Q: What does r2SCAN+rVV10 give for a Cl atom (bonded to 2 Ir of the surface) of reacted SiMeCl3 (split into CH3Cl2Si (on Ir and O) and Cl (on Ir)) on Ir(111), with a quarter layer of O in fcc hollows (2×2) (coverage 0.98 per nm²) (remark: other products may be lower)?
A: The shortest adsorbate–surface Cl–Ir distance is 2.43 Å, the length of the longest bond from chlorine to surface iridium is 2.44 Å and the z − z(top heavy atom of the adsorbate-free surface) is 0.8 Å.